{"compound": "B19 TiPd", "space_group": "Pmma", "system": "-1.2% biaxial strain in the (100) plane", "method": "LDA", "frequency of the lowest Γ-point optical mode (negative values denote imaginary frequencies) [cm^-1]": 77.33}
{"compound": "InSiTe3", "space_group": "P-31m", "system": "-1.6% [1-100] uniaxial strain", "method": "MACE-MPA-0+D3(BJ) (machine-learned potential)", "strain-induced change in total energy [meV/atom]": 1.372, "uniaxial stress (+ tensile, − compressive) [GPa]": -0.897}
{"compound": "Sc5GaN6", "space_group": "P2/m", "method": "GGA-PBEsol", "heat of formation [eV per atom]": -1.74}
{"compound": "Ti5SiMo2Ru4", "space_group": "I4/mmm", "method": "GGA-PBEsol", "atomic volume [A^3/atom]": 14.2}